{"formula": "Hg2CuTi-type AlCoCr2", "case": "(110) surface, 6.1 Å thick layer", "xc": "DFT (PBE)", "remark": "doubtful", "surface energy per unit area [J m-2]": 2.5}